compound & space group & functional & result \\
\hline
pyrochlore lanthanum cerate & - & r2SCAN shifted to the HSE06 gap & direct absorption onset at α = 10 μm⁻¹ 4.39 eV; direct optical absorption coefficient α at λ = 589 nm 0.00 per μm; ideal solar cell efficiency for a 0.5 μm thick absorber with direct absorption only 0.0 % \\
Cl6Cs2MnPb & Fm-3m, cubic & r2SCAN+U+rVV10 shifted to the HSE06 gap & direct absorption onset at α = 10 μm⁻¹ 4.72 eV; direct optical absorption coefficient α at λ = 589 nm 0.00 per μm; ideal solar cell efficiency for a 0.5 μm thick absorber with direct absorption only 0.0 % \\
BiBr6Fr2Li & Fm-3m, cubic & r2SCAN+rVV10 shifted to the HSE06 gap & direct absorption onset at α = 10 μm⁻¹ 4.15 eV; direct optical absorption coefficient α at λ = 589 nm 0.00 per μm; ideal solar cell efficiency for a 0.5 μm thick absorber with direct absorption only 0.0 % \\
Hf4O12Pd3Sr & Im-3, cubic & r2SCAN shifted to the HSE06 gap & direct absorption onset at α = 10 μm⁻¹ 3.45 eV; direct optical absorption coefficient α at λ = 589 nm 0.00 per μm; ideal solar cell efficiency for a 0.5 μm thick absorber with direct absorption only 3.9 % \\
Ba3O11Sc2Zn5 & F-43m, cubic & r2SCAN shifted to the HSE06 gap & direct absorption onset at α = 10 μm⁻¹ 4.86 eV; direct optical absorption coefficient α at λ = 589 nm 0.00 per μm; ideal solar cell efficiency for a 0.5 μm thick absorber with direct absorption only 0.0 % \\
Ba3CdO9Re2 & P-3m1, trigonal & r2SCAN shifted to the HSE06 gap & direct absorption onset at α = 10 μm⁻¹ 1.58 eV; ideal solar cell efficiency for a 0.5 μm thick absorber with direct absorption only 30.2 % \\
At6LiRb2Y & Fm-3m, cubic & r2SCAN+rVV10 shifted to the HSE06 gap & direct absorption onset at α = 10 μm⁻¹ 3.78 eV; direct optical absorption coefficient α at λ = 589 nm 0.00 per μm; ideal solar cell efficiency for a 0.5 μm thick absorber with direct absorption only 1.2 % \\
Cs2PoBr6 & Fm-3m & r2SCAN+rVV10 shifted to the HSE06 gap & direct absorption onset at α = 10 μm⁻¹ 3.58 eV; direct optical absorption coefficient α at λ = 589 nm 0.00 per μm; ideal solar cell efficiency for a 0.5 μm thick absorber with direct absorption only 1.4 % \\
antiperovskite Li3OBr & Pm-3m & r2SCAN shifted to the HSE06 gap & direct absorption onset at α = 10 μm⁻¹ 6.53 eV; direct optical absorption coefficient α at λ = 589 nm 0.00 per μm; ideal solar cell efficiency for a 0.5 μm thick absorber with direct absorption only 0.0 % \\
Cs2LiLaAt6 & Fm-3m & r2SCAN+rVV10 shifted to the HSE06 gap & direct absorption onset at α = 10 μm⁻¹ 3.98 eV; direct optical absorption coefficient α at λ = 589 nm 0.00 per μm; ideal solar cell efficiency for a 0.5 μm thick absorber with direct absorption only 0.7 % \\
Cl6MoNaRb2 & Fm-3m, cubic & r2SCAN+U+rVV10 shifted to the HSE06 gap & direct absorption onset at α = 10 μm⁻¹ 4.62 eV; direct optical absorption coefficient α at λ = 589 nm 0.00 per μm; ideal solar cell efficiency for a 0.5 μm thick absorber with direct absorption only 0.0 % \\
Cl2Cu2Te & P-1, triclinic & r2SCAN+rVV10 shifted to the HSE06 gap & direct absorption onset at α = 10 μm⁻¹ 0.63 eV; direct optical absorption coefficient α at λ = 589 nm 58 per μm; ideal solar cell efficiency for a 0.5 μm thick absorber with direct absorption only 10.9 % \\
F6Fr2TlY & Fm-3m, cubic & r2SCAN shifted to the HSE06 gap & direct absorption onset at α = 10 μm⁻¹ 6.25 eV; direct optical absorption coefficient α at λ = 589 nm 0.00 per μm; ideal solar cell efficiency for a 0.5 μm thick absorber with direct absorption only 0.0 % \\
cubic perovskite strontium metasilicate & - & r2SCAN shifted to the HSE06 gap & direct absorption onset at α = 10 μm⁻¹ 8.48 eV; direct optical absorption coefficient α at λ = 589 nm 0.00 per μm; ideal solar cell efficiency for a 0.5 μm thick absorber with direct absorption only 0.0 % \\
Cl6Cs2GaK & Fm-3m, cubic & r2SCAN+rVV10 shifted to the HSE06 gap & direct absorption onset at α = 10 μm⁻¹ 5.95 eV; direct optical absorption coefficient α at λ = 589 nm 0.00 per μm; ideal solar cell efficiency for a 0.5 μm thick absorber with direct absorption only 0.0 % \\
F3NZn3 & Pm-3m, cubic & r2SCAN shifted to the HSE06 gap & direct absorption onset at α = 10 μm⁻¹ 4.90 eV; direct optical absorption coefficient α at λ = 589 nm 0.00 per μm; ideal solar cell efficiency for a 0.5 μm thick absorber with direct absorption only 0.0 % \\